Crystal	Space group	System	Method	Result
TaMnCo2	#225	-	PBEsol	N(E) within ~0.4 eV of E_F 0.761 states/eV per atom; spin polarization ratio near the Fermi energy 17.23 %; highest spin magnetic moment among all atomic sites 3.266 μ_B
RuCu3Al4	#123	substitutional gallium impurity at the aluminum site (GaAl), 1 out of 16	r2SCAN+D3(BJ)-ATM	N(E) within ~0.4 eV of E_F 0.326 states/eV per atom
Sc2Hf3Co2	#2	-	PBEsol	N(E) within ~0.4 eV of E_F 1.108 states/eV per atom
cubic GdCu5	-	-	PBEsol+U+SOC	N(E) within ~0.4 eV of E_F 0.447 states/eV per atom; highest spin magnetic moment among all atomic sites 6.883 μ_B; maximum absolute local orbital moment 0.003 μ_B
AgIn2	#225	neutral oxygen interstitial (O_i), calculated in a cell of 24 atoms	r2SCAN+rVV10	N(E) within ~0.4 eV of E_F 0.322 states/eV per atom
Ti2SiMoC4	P3m1	Ga substituting for Si (site 1 of 2), 1 in 6	HSE06	N(E) within ~0.4 eV of E_F 0.263 states/eV per atom
Sc8Pt6SnGe	#42	-	r2SCAN+rVV10	N(E) within ~0.4 eV of E_F 0.636 states/eV per atom
Al4Zr2C5	C2/m	S substituting for C (next to 6 Zr), 1 in 15	HISS	N(E) within ~0.4 eV of E_F 0.082 states/eV per atom
Li9Mg2CoO3	#164	-	vdW-DF2	N(E) within ~0.4 eV of E_F 0.481 states/eV per atom; spin polarization ratio near the Fermi energy -49.09 %; highest spin magnetic moment among all atomic sites 1.510 μ_B
Sr2PtZn3Ge4	P-4m2	-	PBEsol	N(E) within ~0.4 eV of E_F 0.345 states/eV per atom
Zr3C2O	#12	substitutional fluorine impurity at the oxygen site (FO), 1 out of 6	HSE06	N(E) within ~0.4 eV of E_F 0.217 states/eV per atom
rhombohedral Sb	-	niobium substitutional (NbSb), 1 out of 54	PBEsol	N(E) within ~0.4 eV of E_F 0.338 states/eV per atom